Simulation summary

crystal & case & method & remark & result \\
\hline
the reaction CH3OH* → CH2OH* + H* on Rh(211) precovered with 2.8 CH2CHCH2 per nm² & 1.07 nm² cell & RPBE//rev-vdW-DF2 & - & reverse activation barrier from the separately adsorbed products 0.72 eV; energy of the transition state less that on the clean surface, both relative to the gas 0.68 eV \\
H2O(ads) → OH(ads) + H(ads) on Mo(110) at a Cl precoverage of 8.9 nm⁻² & in-plane cell area 1.12 nm² & r2SCAN+rVV10//rev-vdW-DF2 & the same calculation in rev-vdW-DF2 missed its lab check on clean surfaces' barriers; the layer rearranges into a higher form than its reference, and a lower one may exist; the barrier may be too high, as the path starts above the reactants' lowest state & reverse activation barrier from the separately adsorbed products 1.89 eV \\